Computed values

scalar-relativistic MP2 predicts that the Ti–Os pair (neutral atoms, isolated) (lowest electronic state found, classical scattering by the repulsive part of the potential, by centre-of-mass energy) (remark: not checked against measurements; far from CCSD(T), as second order isn't enough) has a momentum-transfer cross section at 100 eV of 3.84 Å², a momentum-transfer cross section at 300 eV of 2.59 Å², a momentum-transfer cross section at 1000 eV of 1.51 Å² and a momentum-transfer cross section at 3000 eV of 0.814 Å². HSE06 on r²SCAN geometries predicts that a Zn atom (neighbours O at 1.88, 1.91, 2.04 and 2.12 Å; nearest metal Zn at 2.80 Å; 2.62 Å from the defect) at an O vacancy (charge +1; the missing O was bonded to 1 Ga and 2 Zn; nearest metals Ga at 1.6 Å, Zn at 1.7 Å, Zn at 2.6 Å, Ga at 3.0 Å and Zn at 3.7 Å) in a-InGaZnO (In:Ga:Zn = 1:3:6) (remark: not checked against measurements; a learned potential made the glass; the isotropic part lacks core polarization; this form is never the stable one in HSE06) has a ⁶⁷Zn isotropic hyperfine parameter A_iso of -5.8 MHz, a smallest-magnitude principal component of the zinc-67 hyperfine interaction of -5.7 MHz, an intermediate-magnitude principal value of the ⁶⁷Zn hyperfine tensor of -5.8 MHz and a principal ⁶⁷Zn hyperfine coupling constant of largest magnitude of -6.0 MHz. B2GP-PLYP-D3(BJ)//ωB97X-D3(BJ) predicts that the gas-phase dissociative ionization e⁻ + RhCp(CO)(PMe3) → Rh(CO)(PMe3) + Cp⁺ + 2 e⁻ (remark: not checked against measurements) has a thermochemical threshold at 0 K of 12.27 eV. RPBE//r²SCAN+rVV10 predicts that a rearranged form of bare monoclinic HfO2(001), after replacing 11.4 O per nm² by 2 F each (1.05 nm² cell) (remark: a rebuilt layer, which a real surface needn't reach) has a ΔE_vac vs. the unmodified surface (referenced to the potential deep in the slab) of -0.42 eV. DFT-r2SCAN predicts that an interstitial H2 molecule in amorphous In-Ga-Zn oxide (In:Ga:Zn = 2:1:1) (mean over sites beside voids) (remark: a learned potential made the glass; not checked against measurements) has a minimum activation energy for one-step splitting of H2 into one metal-bonded H and one OH group at charge 0 of 0.50 eV and a lowest Em (single H2 hop, q = 0) of 0.96 eV. DFT-HSE06 gives hydrogen interstitial (H_i) in amorphous In-Ga oxide with In:Ga = 1:2 (remark: a learned potential made the glass; not checked against measurements; in r2SCAN it would probably ionise first at some sites; a larger cell would probably lower r2SCAN's barrier at most sites) a σ over sites of the lowest single-hop barrier for metal-bonded H to hydroxyl, charge -1 of 0.48 eV. a mean-field microkinetic model on rev-vdW-DF2 (worse than guessing on published processes) predicts that thermal ALD of NiSi on Ni/Si-terminated NiSi(111) from NiCp2, then SiH2I2 (doses: 10 Pa for 2 s then 100 Pa for 10 s, with 5 s purges) (remark: this model missed its lab check; the model has no sink for the precursor's carbon, so any that stays limits growth; some by-products' volatility is assumed; no growth of NiSi, with solid SiC favoured; that may be false, as this functional puts deposition too far uphill; not yet steady) has a net Ni deposition per ALD cycle at 100 °C of 0.00 atoms/nm², a net Si deposition per ALD cycle at 100 °C of 0.035 atoms/nm², a net Ni deposition per ALD cycle at 300 °C of 0.00 atoms/nm² and a net Si deposition per ALD cycle at 300 °C of 0.00 atoms/nm². DFT-HSE06 predicts that the point defect N_i in B3 AlSb (remark: a lower state may be missing; a charge may not be stable; this method missed its lab check) has a most positive stable charge state of 1 e.